Calculated properties

[optB88-vdW+U] Cr6AlP (Pm-3), Cl substituting for P, 1 in 4: electronic density of states near the Fermi level (within about 0.4 eV) = 0.751 states/eV per atom
[DFT-HSE06] MgPd7As2Te2 (I4/mmm, no. 139), Ge atom occupying an As lattice site (GeAs), 1 out of 4: electronic density of states near the Fermi level (within about 0.4 eV) = 0.329 states/eV per atom
[WC] HfV2H4 (I4_1/a, no. 88), Ni atom occupying a vanadium lattice site (Ni_V), 25% Ni doping: electronic density of states near the Fermi level (within about 0.4 eV) = 0.467 states/eV per atom
[DFT-r2SCAN] LaRuIrP2 (I-4m2, no. 119): electronic density of states near the Fermi level (within about 0.4 eV) = 0.436 states/eV per atom
[DFT-PBEsol] Zr5Ga2Sb (Fmmm, no. 69), neutral Ga vacancy (VGa), 32-atom simulation cell: electronic density of states near the Fermi level (within about 0.4 eV) = 1.075 states/eV per atom
[DFT-PBEsol] CsCl-type RhIn (Pm-3m, no. 221), Bi atom occupying an In lattice site (BiIn), 1 out of 16: electronic density of states near the Fermi level (within about 0.4 eV) = 0.584 states/eV per atom
[mBEEF] Nb2V2C3 (R3m, no. 160), W atom occupying a Nb lattice site (W_Nb) (6-fold site), 1 out of 8: electronic density of states near the Fermi level (within about 0.4 eV) = 0.528 states/eV per atom
[vdW-DF3-opt2] Y7Co2Te2 (Imm2, no. 44): electronic density of states near the Fermi level (within about 0.4 eV) = 0.933 states/eV per atom
[DFT-PBEsol] Ti2Zr2MoC5 (R3m, no. 160), neutral antisite Zr on the Mo sublattice (ZrMo), 40-atom simulation cell: electronic density of states near the Fermi level (within about 0.4 eV) = 0.247 states/eV per atom
[SOGGA] ZrAu (P4/nmm, no. 129): electronic density of states near the Fermi level (within about 0.4 eV) = 0.560 states/eV per atom
[BLYP] Co2AgAl2 (R3m, no. 160), neutral antisite Co on the Ag sublattice (CoAg), 35-atom simulation cell: electronic density of states near the Fermi level (within about 0.4 eV) = 0.938 states/eV per atom, spin polarization near the Fermi level = -43.60 %, total magnetic moment per cell = 13.43 μ_B, maximum atom-resolved spin moment = 1.400 μ_B
[DFT-PBEsol] ordered Hf0.5Zr0.5In0.5Al0.5 (P4mm, no. 99), neutral antisite In on the Al sublattice (InAl), 32-atom simulation cell: electronic density of states near the Fermi level (within about 0.4 eV) = 0.660 states/eV per atom
[DFT-PBEsol] FeCo2 (P4/mmm, no. 123), neutral Co vacancy (VCo) (next to 4 Co and 4 Fe), 24-atom simulation cell: electronic density of states near the Fermi level (within about 0.4 eV) = 0.924 states/eV per atom, spin polarization near the Fermi level = -64.19 %, total magnetic moment per cell = 47.28 μ_B, maximum atom-resolved spin moment = 2.745 μ_B
[SOGGA] K2N2F (P-1, no. 2): electronic density of states near the Fermi level (within about 0.4 eV) = 0.385 states/eV per atom
[MS-PBEl] Sr3Ir4Sn4 (I-42m, no. 121), neutral antisite Sn on the Sr sublattice (SnSr), 33-atom simulation cell: electronic density of states near the Fermi level (within about 0.4 eV) = 0.482 states/eV per atom
[r2SCAN+SOC] La2RhSi3 (P6/mmm, no. 191), neutral Rh vacancy (VRh), 24-atom simulation cell: electronic density of states near the Fermi level (within about 0.4 eV) = 0.448 states/eV per atom